| Formula | Symmetry | System | Theory | Remark | Result |
|---|---|---|---|---|---|
| Au6Cu5In | - | (001) slab, film thickness ~13 Å, {110}-oriented with respect to the parent cubic axes, Ni in place of the outermost Au | DFT (r2SCAN) | - | density of states N(E) averaged over approximately EF ± 0.2 eV 0.448 states/eV per atom |
| BaIrIn2 | Cmcm | (001) surface, 4.0 Å film | DFT (r2SCAN) | - | density of states N(E) averaged over approximately EF ± 0.2 eV 0.921 states/eV per atom |
| (110)-oriented Y2IrIn surface | P4/mmm | 12.1 Å thick film | r2SCAN+SOC | doubtful | density of states N(E) averaged over approximately EF ± 0.2 eV 0.561 states/eV per atom |
| AuAgIn | I4mm | - | r2SCAN+SOC | - | density of states N(E) averaged over approximately EF ± 0.2 eV 0.284 states/eV per atom; avg. Fermi velocity vF 11.86 10⁵ m/s |
| (001)-oriented Hf2CoAu surface | P2_1/m | 12.2 Å thick film | DFT (PBEsol) | - | density of states N(E) averaged over approximately EF ± 0.2 eV 0.609 states/eV per atom |
| ScZrGa4 | Imm2 | - | DFT (PBEsol) | - | density of states N(E) averaged over approximately EF ± 0.2 eV 0.406 states/eV per atom; modulus of rigidity (Hill average) 65.41 GPa; isotropic Young's modulus in the Voigt–Reuss–Hill (VRH) scheme 162.6 GPa; νH 0.243; longitudinal wave velocity of the polycrystalline aggregate 5.366 km s⁻¹; transverse elastic wave velocity in the polycrystal 3.126 km s⁻¹ |
| ScPtSn | - | (110) slab, thickness ≈ 9 Å, Pd substituted for the outermost Pt | DFT (PBEsol) | - | density of states N(E) averaged over approximately EF ± 0.2 eV 0.769 states/eV per atom |
| (100)-oriented MgLaPd2Al surface | P4/nmm | 10.7 Å thick film | r2SCAN+rVV10 | - | density of states N(E) averaged over approximately EF ± 0.2 eV 0.583 states/eV per atom |
| BaAu2GaGe | P4/nmm | (100) surface, 6.9 Å film | DFT (LDA) | - | density of states N(E) averaged over approximately EF ± 0.2 eV 0.673 states/eV per atom |
| RhSn | P63/mmc | (11-20) surface, 7.8 Å film | hybrid DFT (HSE06) | - | density of states N(E) averaged over approximately EF ± 0.2 eV 0.275 states/eV per atom |
| (001)-oriented Ti5Co6Ni surface | Immm | 11.8 Å thick film | r2SCAN+rVV10 | - | density of states N(E) averaged over approximately EF ± 0.2 eV 0.831 states/eV per atom |
| (10-10)-oriented AgCuAl3 surface | P-3m1 | 11.0 Å thick film | r2SCAN+SOC | doubtful | density of states N(E) averaged over approximately EF ± 0.2 eV 0.359 states/eV per atom |